Calculated properties

F-doped Σ19 (116)[1-10] symmetric tilt grain boundary in bcc W, solute coverage of one atom per 0.62 nm²; r²SCAN (remark: not checked against measurements; the host has moments that may be an artifact); free-surface segregation energy from a substitutional site in bulk W (negative if bound) (solute at its most stable site on either fracture surface) -7.25 eV